Crystal	System	Functional	Remark	Isotropic ¹¹⁵In hyperfine coupling [MHz]	Principal ¹¹⁵In hyperfine value (smallest in size) [MHz]	Principal ¹¹⁵In hyperfine value (middle in size) [MHz]	Principal ¹¹⁵In hyperfine value (largest in size) [MHz]
amorphous-phase InGaZnO4	In atom (neighbours O at 2.10, 2.11, 2.12, 2.15 and 2.21 Å; nearest metal Ga at 3.00 Å; 2.42 Å from the defect) at an O vacancy (charge +1; the missing O was bonded to 2 In and 2 Zn; nearest metals In at 2.1 Å, Zn at 2.4 Å, In at 2.4 Å, Zn at 2.8 Å and Zn at 3.8 Å)	LAK on r2SCAN geometries	not checked against measurements; a learned potential made the glass; it may ionize in a larger cell; the isotropic part lacks core polarization; this form is never the stable one in HSE06	147	143	145	155